Simulation summary

compound  symmetry  system  method  result
Ti$_{3}$InN  Pm$\bar{3}$m, cubic  (100) surface plane  r²SCAN  adsorption energy of whole NH3 in r2SCAN -0.89 eV
MnCd$_{12}$As$_{23}$  P1, triclinic  -  r2SCAN+rVV10  magnetic moment 0.0 μB/atom
Nb$_{3}$Al$_{2}$C  P4$_{1}$32, cubic  (110) surface plane  BEEF-vdW, on RPBE's structures  adsorption energy of H by BEEF-vdW -0.86 eV; adsorption energy of N by BEEF-vdW -1.60 eV; adsorption energy of H less that of N by BEEF-vdW 0.74 eV
Pd$_{3}$Sn$_{2}$Sb  Cmcm, orthorhombic  (110) surface plane  RPBE  surface energy 0.7 J/m2
La$_{2}$Co  C2/m, monoclinic  (20$\bar{1}$) surface plane, spin-restricted  r²SCAN  surface energy 0.5 J/m2
ordered ZnTe$_{0.75}$Se$_{0.25}$  P$\bar{4}$3m, cubic  -  r2SCAN+rVV10  density 5.63 g/cm³; energy above competing phases 18 meV/atom; cohesive energy 2.71 eV/atom
ilmenite-type NaNbO3  R-3  (0001) surface  r²SCAN  semilocal electron affinity 0.98 eV; semilocal ionisation energy 5.64 eV
Ca$_{12}$V$_{7}$ReO$_{32}$  P1, triclinic  -  r²SCAN  shear modulus 30 GPa; Young's modulus 80 GPa